* Ge2ON2 in Pnma: r2SCAN meta-GGA shear modulus 40 GPa, Young modulus 91 GPa
* InCoO3 in #186: r2SCAN+U shear modulus 75 GPa, Young modulus 197 GPa
* VAlO4 in #2: r2SCAN meta-GGA shear modulus 104 GPa, Young modulus 259 GPa
* CuNiSrLi2N2 in #119: GGA-PBEsol shear modulus 49 GPa, Young modulus 125 GPa
* AlMn2Nb2 in #12: GGA-PBEsol shear modulus 90 GPa, Young modulus 235 GPa
* Y6As5S in P3112: r2SCAN+rVV10 shear modulus 60 GPa, Young modulus 147 GPa
* Pt3Sc2Si2 in #55: r2SCAN meta-GGA shear modulus 98 GPa, Young modulus 249 GPa
* MoBeO3 in #14: r2SCAN meta-GGA shear modulus 141.7 GPa, Young modulus 358 GPa
* VAlO3 in #148: r2SCAN+U shear modulus 115 GPa, Young modulus 297 GPa
* Th4CoPd14In in C2/m: GGA-PBEsol shear modulus 59 GPa, Young modulus 158 GPa
* MoFeCsO5 in #4: r2SCAN meta-GGA shear modulus 6 GPa, Young modulus 17 GPa
* BaCrRuH6 in Cc: r2SCAN meta-GGA shear modulus 27 GPa, Young modulus 70 GPa
* Be2Mn9Nb6Zr2 in #187: r2SCAN meta-GGA shear modulus 85 GPa, Young modulus 199 GPa
* MoHfSb in #139: r2SCAN meta-GGA shear modulus 48.1 GPa, Young modulus 126 GPa
* Sn5Mn8Ti7 in #87: r2SCAN meta-GGA shear modulus 40 GPa, Young modulus 106 GPa
* C16TeS2 in #1: r2SCAN+rVV10 shear modulus 70 GPa, Young modulus 169 GPa
* Co12MgCu5O24 in #119: r2SCAN+U shear modulus 88 GPa, Young modulus 231 GPa
* Be2CaAs2 in #164: r2SCAN meta-GGA shear modulus 55 GPa, Young modulus 132 GPa
* Re4Al6La6Sr6Ba3O35 in #12: r2SCAN meta-GGA shear modulus 91 GPa, Young modulus 230 GPa
* Ba3BiAs in Pnma: r2SCAN+rVV10 shear modulus 11 GPa, Young modulus 30 GPa
* Mn3Si4O12 in #2: r2SCAN+U+rVV10 shear modulus 37.7 GPa, Young modulus 97.2 GPa
* Nb2W6Mn in P-3m1: r2SCAN meta-GGA shear modulus 111 GPa, Young modulus 288 GPa
* L21 AlTiFe2: r2SCAN meta-GGA shear modulus 113 GPa, Young modulus 283 GPa
* CrScF6 in #225: r2SCAN+U shear modulus 51 GPa, Young modulus 132 GPa
* W2Mn3O8 in #15: r2SCAN+U shear modulus 34 GPa, Young modulus 93 GPa
* VBN2 in #186: r2SCAN meta-GGA shear modulus 254 GPa, Young modulus 606 GPa
* cubic GeV4S8: r2SCAN meta-GGA shear modulus 46 GPa, Young modulus 111 GPa
* AgRh7Fe8 in #221: r2SCAN meta-GGA shear modulus 67 GPa, Young modulus 182 GPa
* ReOCl4 in #79: r2SCAN+rVV10 shear modulus 8 GPa, Young modulus 21 GPa
* AuAgBr3 in #12: r2SCAN+rVV10 shear modulus 4 GPa, Young modulus 12 GPa
* Fe4MnB2P in #140: r2SCAN meta-GGA shear modulus 121 GPa, Young modulus 301 GPa
* NbC in #194, non-spin-polarized: r2SCAN meta-GGA shear modulus 193 GPa, Young modulus 479 GPa [measured: NbC (Fm-3m): shear modulus = 167 GPa (average shear modulus), Young's modulus = 580 GPa]